Simulation summary

Crystal, Symmetry, Case, Method, Result
Ti3RePd10Cu2, #47, -, BEEF-vdW, net magnetization 0.28 μB per atom
FeIn2Se4 (101) surface, #121, 15.4 Å thick, DFT (LDA), mean density of states in a window of roughly ±0.2 eV centred on EF 0.548 states/eV per atom; spin polarisation near the Fermi level -99.71 %; largest local spin magnetic moment μ_spin 3.374 Bohr magnetons
ScTi3In3 (0001) surface, #176, 11.7 Å thick, DFT (PBEsol), workfunction 4.15 eV
KFeMo2O8 (10-10) surface, #164, 14.8 Å thick, DFT (r2SCAN), EA 4.82 eV